First-principles data

Al in Fm-3m, interstitial N, in the lowest form on its migration path by GGA-PBEsol (remark: this method missed its lab check) -> elastic dipole P, with Pij = P δij (positive for expansion of the host) 5.2 eV
BN in F-43m, vanadium (V, which isn't a vacancy) on B's site, in its lowest form at each charge by DD-r²SCAN (remark: not checked against measurements) -> diagonal component of the isotropic elastic dipole tensor, P11 = P22 = P33 (charge state 0, positive for lattice expansion) 28.1 eV